Calculated properties

| crystal | symmetry | case | theory | remark | result |
|---|---|---|---|---|---|
| monoclinic hafnium oxide | - | Sr–Si complex (SrHf–SiHf), charge -1, spin 1/2, about C1 symmetry, nucleus: O with 1 O at 2.08 Å and 3 Hf at 2.10 to 2.16 Å, with the most spin | HSE06 hybrid DFT | this charge is never the stable one | net p-electron spin within the atom's projector augmented-wave sphere 0.434 electrons |
| α-quartz SiO2(10-10) with 7.6 vicinal silanols per nm² | - | etch step (*O)2SiF2 + HF(g) + NH3(g) → (*O)SiF3 + *OH + NH3(g) (HF breaking the Si-O back bond, with NH3 as the proton's relay; once the site has reacted with 1 HF), 1.31 nm² cell | HSE06-D3(BJ)//r²SCAN+rVV10 with a CCSD(T) cluster correction | not checked against measurements | ΣE(isolated products) − ΣE(isolated reactants) -0.02 eV; reaction energy before product desorption (relative to isolated reactants) -0.51 eV |
| monoclinic zirconia | - | Co-for-Zr substitution (CoZr), charge +1, spin 2, about C1 symmetry, nucleus: O with 1 Co at 2.02 Å and 3 Zr at 2.17 to 2.51 Å, 2.02 Å from the atom with the most spin | HSE06 hybrid DFT | a lower, rearranged state exists; the ground state is unsure | ¹⁷O A-tensor eigenvalue of smallest magnitude -1.70 MHz; intermediate-magnitude principal value of the ¹⁷O hyperfine tensor -4.35 MHz; oxygen-17 hyperfine interaction tensor eigenvalue farthest from zero -7.92 MHz; core-polarization contribution to the ¹⁷O isotropic hyperfine coupling constant -0.52 MHz |
| diamond cubic silicon | Fd3̄m | Cr–Ga complex (Crᵢ–Ga_Si), total spin moment of 4 μB in the +1 charge state and 5 μB in the 0 charge state | r2SCAN meta-GGA | - | ΔQ in the one-dimensional configuration coordinate diagram (+1/0) 1.01 amu^½ Å; largest single-atom relaxation between charge states +1 and 0 0.06 Å |